DFT results

pristine W(110), reaction HfCl4 → HfCl3* + Cl* at a full inhibitor layer of phenylphosphonic acid (bound by PhPO3H2 → PC6H6O3* + ½ H2; 2.0 per nm²), 1.48 nm² periodic slab model by r2SCAN+rVV10 => reacting Hf-Cl distance at the transition state 3.42 Å, reacting Cl-W distance at the transition state 2.42 Å
amorphous SiO2 with 4.1 OH/nm², reaction O-H* + Y(MeCp)3 → O-Y(MeCp)2* + MeCpH (Y(MeCp)3 = tris(methylcyclopentadienyl)yttrium) at a full inhibitor layer of (dimethylamino)trimethylsilane (bound by SiMe3(NMe2) + H* → SiC3H9* + C2H7N; 2.8 per nm²), surface cell area 1.45 nm², p = 10 Pa by transition-state theory on optB88-vdW//r2SCAN+rVV10 (remark: not checked against measurements; a product has no bond to the surface, and might desorb; a spectator ligand has slipped on or left its metal; one patch of a glass that a learned potential made; other bonds change too; the slab has a lower form; with estimated vibrations) => log10 of the net rate per site in s⁻¹, ignoring competing reactions (150 °C) -28.4, log10 of the net rate per site in s⁻¹, ignoring competing reactions (250 °C) -23.5, log10 of the net rate per site in s⁻¹, ignoring competing reactions (350 °C) -20.1
bare Ru(0001), reaction [C2H3O2]* + Ru(acac)2(CO)2 → [C2H3O2]Ru(acac)2(CO)* + CO (Ru(acac)2(CO)2 = bis(acetylacetonato)dicarbonylruthenium) at a full inhibitor layer of acetic acid (bound by AcOH → C2H3O2* + ½ H2; 7.6 per nm²), less one molecule per cell,, 1.57 nm² cell, gas at 10 Pa by transition-state theory on optB88-vdW//r2SCAN+rVV10 (remark: not checked against measurements; an unconfirmed saddle; the separated products may be too high; the top may be a constrained point on the way into the layer; with estimated vibrations) => log10 of the net rate per site in s⁻¹, ignoring competing reactions (150 °C) -24.0, log10 of the net rate per site in s⁻¹, ignoring competing reactions (250 °C) -20.1, log10 of the net rate per site in s⁻¹, ignoring competing reactions (350 °C) -17.4
pristine Cu(111), reaction Ta(NtBu)(NMe2)3 → C10H26N4Ta* + H* (by C-H scission; Ta(NtBu)(NMe2)3 = (tert-butylimido)tris(dimethylamido)tantalum) at a full inhibitor layer of aniline (bound by aniline → C6H6N* + ½ H2; 5.4 per nm²), less one molecule per cell,, 1.48 nm² periodic slab model by optB88-vdW//r2SCAN+rVV10 (remark: not checked against measurements) => transition-state energy (relative to the separated reactants) 1.05 eV, activation barrier (from the adsorbed state) 1.97 eV, shift of the transition-state energy by the inhibitor (inhibited less uninhibited surface, each at its best site) 1.66 eV
amorphous Al2O3 with 7.2 OH/nm², reaction [C6H6N]* + WOCl4 → Cl* + [C6H6N]WOCl3 at a full inhibitor layer of aniline (bound by aniline + OH* → C6H6N* + H2O; 4.5 per nm²), less one molecule per cell,, 1.11 nm² periodic slab model by HSE06-D3(BJ)//r2SCAN+rVV10 (remark: not checked against measurements; from a constrained structure, not a true saddle; its electronic state is in doubt; one patch of a glass that a learned potential made; the slab has a lower form) => activation barrier (from the adsorbed state) 0.89 eV
bare (100) face of TiN, reaction Ru(acac)2(CO)2 → C12H13O6Ru* + H* (by C-H scission, with the H going to the surface's N; Ru(acac)2(CO)2 = bis(acetylacetonato)dicarbonylruthenium) at a full inhibitor layer of bis(dimethylamino)dimethylsilane (bound by SiMe2(NMe2)2 → SiC4H12N* + C2H6N*; 1.1 per nm²), surface cell area 1.78 nm², p = 10 Pa by transition-state theory on rev-vdW-DF2//r2SCAN+rVV10 (remark: not checked against measurements; the product can fall back, so it assumes a further step that takes 1 s; with estimated vibrations) => log10 of the net rate per site in s⁻¹, ignoring competing reactions (150 °C) -25.2, log10 of the net rate per site in s⁻¹, ignoring competing reactions (250 °C) -23.9, log10 of the net rate per site in s⁻¹, ignoring competing reactions (350 °C) -23.1
amorphous WO3 with 4.1 OH per nm² (a model of tungsten's native oxide), reaction C6H11O* + H* → C6H12O at a full inhibitor layer of 3-hexyne (bound by hexyne + H* → C6H11*; 2.7 per nm²), 1.46 nm² cell by rev-vdW-DF2//r2SCAN+rVV10 (remark: r2SCAN+rVV10 missed its lab check on layers' densities and losses; one patch of a glass that a learned potential made) => activation barrier 1.74 eV, reaction energy (to the adsorbed products) 0.49 eV, reaction energy (to the separated products) 1.84 eV, desorption energy of the gaseous product 1.36 eV
bare c-TaN(100) (distorted), MoO2Cl2 adsorbed on a full inhibitor layer of aniline (bound by aniline → C6H6N* + ½ H2; 3.9 per nm²), 1.54 nm² periodic slab model by transition-state theory on optB88-vdW//r2SCAN+rVV10 (remark: not checked against measurements; its electronic state is in doubt; the adsorbed precursor is ionized, so this holds only at about one per cell; the ideal slab's distortion is peculiar to this cell; with estimated vibrations) => Arrhenius activation energy of molecular desorption (400 °C) 1.25 eV, log10 of the rate constant of molecular desorption in s⁻¹ (250 °C) 4.3, log10 of the rate constant of molecular desorption in s⁻¹ (400 °C) 7.0, log10 of the rate constant of molecular desorption in s⁻¹ (550 °C) 8.7
bare C54-TiSi2(001), tris(acetylacetonato)ruthenium adsorbed, 1.57 nm² cell by transition-state theory on optB88-vdW//r2SCAN+rVV10 (remark: not checked against measurements; crowded by its periodic images; the adsorbed molecule has a nearly broken bond; the slab has a lower form) => Arrhenius activation energy of molecular desorption (250 °C) 6.57 eV, log10 of the rate constant of molecular desorption in s⁻¹ (150 °C) -55.2, log10 of the rate constant of molecular desorption in s⁻¹ (250 °C) -40.2, log10 of the rate constant of molecular desorption in s⁻¹ (350 °C) -30.0, log10 of the rate constant of molecular desorption in s⁻¹ (450 °C) -22.7
bare Mo(110), reaction MoCl5 → MoCl4* + Cl* at a full inhibitor layer of phenylphosphonic acid (bound by PhPO3H2 → PC6H6O3* + ½ H2; 2.0 per nm²), less one molecule per cell,, 1.54 nm² cell by rev-vdW-DF2//r2SCAN+rVV10 (remark: not checked against measurements; its electronic state is in doubt) => reaction energy (from the separated reactants to the adsorbed products) -6.55 eV
amorphous HfO2 with 6.7 OH/nm², reaction [C7H5O2]* + Hf(NMe2)4 → NMe2* + [C7H5O2]Hf(NMe2)3* (Hf(NMe2)4 = tetrakis(dimethylamido)hafnium) at a full inhibitor layer of benzoic acid (bound by PhCOOH + OH* → C7H5O2* + H2O; 5.0 per nm²), surface cell area 1.19 nm², p = 10 Pa by transition-state theory on HSE06-D3(BJ)//r2SCAN+rVV10 (remark: not checked against measurements; from a constrained structure, not a true saddle; one patch of a glass that a learned potential made; with estimated vibrations) => log10 of the rate constant of the reaction from the adsorbed state in s⁻¹ (250 °C) -58.6
model ruthenium native oxide, disordered RuO2 on Ru(0001), OH density 3.8 per nm², reaction RuCp2 → C10H9Ru* + H* (by C-H scission; RuCp2 = bis(cyclopentadienyl)ruthenium), 1.57 nm² periodic slab model by r2SCAN+rVV10 (remark: not checked against measurements; one patch of a glass that a learned potential made) => reaction energy (from the separated reactants to the adsorbed products, with the surface annealed) -0.82 eV